Simulation summary

We ran PET-OMAD-S (machine-learned potential) on Tl2Ga2Se2TeS in Fmm2 (remark: doubtful: the cell and its end members may not have kept one structure) and found that its energy of mixing from TlGaSeTe and TlGaSeS in the Fmmm structure is 11.25 meV/atom.